Compound  System  Functional  Remark  Result
loss of one Cl atom from adsorbed MoOCl4 to the Mo(321) surface, leaving MoOCl3* and Cl*, at an oxygen precoverage of 10.8 atoms per nm²  1.11 nm² of surface per periodic cell  optB88-vdW//rev-vdW-DF2  the same calculation in rev-vdW-DF2 missed its lab check on clean surfaces' barriers; the layer rearranges into a higher form than its reference, and a lower one may exist; it may split as it lands; the barrier may be too high, as the path starts above the reactants' lowest state  E_TS − E_IS, with the adsorbed reactant as initial state 0.89 eV
the reaction CHCHN* → C2H2* + N* on Si-terminated NiSi2(111)  -  optB88-vdW//rev-vdW-DF2  the same calculation in rev-vdW-DF2 missed its lab check; the surface itself rearranges  E_TS − E_IS, with the adsorbed reactant as initial state 1.86 eV
*CH3N(CH3)CH2C(CH3)O → *CH3CCH2N(CH3)CH3 + *O on the Al/Ni-terminated NiAl(110) facet  -  r2SCAN+rVV10//rev-vdW-DF2  the same calculation in rev-vdW-DF2 missed its lab check  E_TS − E_IS, with the adsorbed reactant as initial state 0.58 eV; E_TS relative to the gas-phase reactant -1.19 eV
loss of one H atom from adsorbed SiH4 to the Ir(111) surface, leaving SiH3* and H*, at a silicon precoverage of 7.8 atoms per nm²  1.03 nm² of surface per periodic cell  optB88-vdW//rev-vdW-DF2  the same calculation in rev-vdW-DF2 missed its lab check on clean surfaces' barriers  E_TS − E_IS, with the adsorbed reactant as initial state 0.46 eV; reverse activation energy relative to the separately adsorbed products 1.39 eV; E_TS relative to the gas-phase reactant 0.19 eV
SiHOCH(CH3)2* → SiOCH(CH3)2* + H* on C49 TiSi2(021) (Si-terminated, a < c < b setting)  -  RPBE//rev-vdW-DF2  the surface itself rearranges; the top lies below the separated reactants or products  E_TS − E_IS, with the adsorbed reactant as initial state -0.12 eV
dissociation of adsorbed Al(CH3)2BrCl into adsorbed Al(CH3)2Cl and an adsorbed Br atom on Al-terminated γ-TiAl(110)  -  optB88-vdW//rev-vdW-DF2  the same calculation in rev-vdW-DF2 missed its lab check  E_TS − E_IS, with the adsorbed reactant as initial state 0.54 eV
the reaction cyclo[CH(SiCl2)CHCHCHCH]* → cyclo[CH(SiCl)CHCHCHCH]* + Cl* on Si-terminated Mo3Si(110)  -  optB88-vdW//rev-vdW-DF2  the same calculation in rev-vdW-DF2 missed its lab check  E_TS − E_IS, with the adsorbed reactant as initial state 0.52 eV
OH* → H* + O* on O-precovered Ru(0001) (11.8 O atoms/nm²)  1.02 nm² of surface per periodic cell  RPBE//rev-vdW-DF2  the layer rearranges into a higher form than its reference, and a lower one may exist  E_TS − E_IS, with the adsorbed reactant as initial state 1.42 eV; reverse activation energy relative to the separately adsorbed products 0.87 eV; ΔΔE_TS (covered − clean, each vs. gas phase) 0.91 eV
*C2H6 → *C2H5 + *H on the Al/Co-terminated CoAl(110) facet  -  rev-vdW-DF2  this method missed its lab check  E_TS − E_IS, with the adsorbed reactant as initial state 0.57 eV; E_TS relative to the gas-phase reactant 0.35 eV
*CH3CH2CH2CH3 → *CH3CH2CH2CH2 + *H on the Co/Si-terminated CoSi(100) facet  -  r2SCAN+rVV10//rev-vdW-DF2  the same calculation in rev-vdW-DF2 missed its lab check; the barrier may be too low, as DFT didn't follow the whole path; the slab's lower magnetic state isn't used  E_TS − E_IS, with the adsorbed reactant as initial state 0.76 eV; E_TS relative to the gas-phase reactant 0.12 eV
the reaction C2H4* → 2 CH2* on Al-terminated θ-CuAl2(001)  -  r2SCAN+rVV10//rev-vdW-DF2  the same calculation in rev-vdW-DF2 missed its lab check; the surface itself rearranges  E_TS − E_IS, with the adsorbed reactant as initial state 1.89 eV; E_TS relative to the gas-phase reactant 0.45 eV
elementary step Ta(HBr)NBr4(ad) → TaNBr4(ad) + HBr(ad) on ε-TaN(10-11) terminated by N atoms  -  RPBE//rev-vdW-DF2  the barrier may be too low, as DFT didn't follow the whole path; the top lies below the separated reactants or products  E_TS − E_IS, with the adsorbed reactant as initial state -0.11 eV
Al(CH3)3(a) → Al(CH3)2(a) + CH3(a) on chlorine-precovered rhodium (111) at 6.0 Cl nm⁻²  1.01 nm² of surface per periodic cell  rev-vdW-DF2  this method missed its lab check on clean surfaces' barriers; the layer rearranges into a higher form than its reference, and a lower one may exist  E_TS − E_IS, with the adsorbed reactant as initial state 0.03 eV; E_TS relative to the gas-phase reactant -1.49 eV; ΔΔE_TS (covered − clean, each vs. gas phase) 0.73 eV
the reaction SiH3OCH3* → CH3O* + SiH3* on Si-terminated NbSi2(10-12)  -  RPBE//rev-vdW-DF2  the barrier may be too low, as DFT didn't follow the whole path  E_TS − E_IS, with the adsorbed reactant as initial state 0.26 eV; E_TS relative to the gas-phase reactant 0.00 eV
*Hf(NH2)Cl4 → *Hf(NH)Cl4 + *H on the Hf/N-terminated HfN(100) facet  -  optB88-vdW//rev-vdW-DF2  the same calculation in rev-vdW-DF2 missed its lab check; the program warned about an electronic state  E_TS − E_IS, with the adsorbed reactant as initial state 1.41 eV
the reaction CHCHCH* → C2H2* + CH* on Ni/Si-terminated NiSi(111) precovered with 13.0 Si per nm²  1.16 nm² cell  r2SCAN+rVV10//rev-vdW-DF2  the same calculation in rev-vdW-DF2 missed its lab check on clean surfaces' barriers  E_TS − E_IS, with the adsorbed reactant as initial state 1.83 eV; reverse activation energy relative to the separately adsorbed products 1.71 eV; ΔΔE_TS (covered − clean, each vs. gas phase) 0.70 eV
the reaction cyclo[C(O)CH2CHCHCHCH2CH2CH]* → cyclo[C(O)CH2CHCHCHCHCH2CH]* + H* on Cu(111)  -  rev-vdW-DF2  this method missed its lab check  E_TS − E_IS, with the adsorbed reactant as initial state 0.78 eV
cleavage of oxygen from surface-bound HCO, with CH and O both staying adsorbed, on Al3Ta(110) terminated by aluminum  -  optB88-vdW//rev-vdW-DF2  the same calculation in rev-vdW-DF2 missed its lab check  E_TS − E_IS, with the adsorbed reactant as initial state 0.04 eV
Mo(NH2)Cl2* dissociation to MoCl2* + NH2* on β-Mo2N(001) (Mo/N termination)  -  r2SCAN+rVV10//rev-vdW-DF2  the same calculation in rev-vdW-DF2 missed its lab check  E_TS − E_IS, with the adsorbed reactant as initial state 0.73 eV
reaction star-C4* → CCC* + C* on Al/Ir-terminated IrAl(110)  star-C4: three bare carbon atoms around a fourth  rev-vdW-DF2  this method missed its lab check  E_TS − E_IS, with the adsorbed reactant as initial state 0.74 eV
the reaction CH2CC* → CHCC* + H* on Si-terminated tetragonal MoSi2(112)  -  r2SCAN+rVV10//rev-vdW-DF2  the same calculation in rev-vdW-DF2 missed its lab check  E_TS − E_IS, with the adsorbed reactant as initial state 0.96 eV
Br ligand detachment on Al-terminated Al3Ti(110) (Al(CH3CH(CH2)CH3)Br → Al(CH3CH(CH2)CH3) + Br, all species adsorbed)  -  RPBE//rev-vdW-DF2  -  E_TS − E_IS, with the adsorbed reactant as initial state 0.19 eV
cleavage of oxygen from surface-bound CH3CO, with CH3C and O both staying adsorbed, on RuAl(100) terminated by aluminum  -  optB88-vdW//rev-vdW-DF2  the same calculation in rev-vdW-DF2 missed its lab check  E_TS − E_IS, with the adsorbed reactant as initial state 0.56 eV
the reaction H2* → 2 H* on Al/Sc-terminated Al3Sc(111) precovered with 10.3 H per nm²  1.16 nm² cell  rev-vdW-DF2  this method missed its lab check on clean surfaces' barriers  E_TS − E_IS, with the adsorbed reactant as initial state 0.74 eV; reverse activation energy relative to the separately adsorbed products 0.82 eV; E_TS relative to the gas-phase reactant 0.61 eV; ΔΔE_TS (covered − clean, each vs. gas phase) 0.43 eV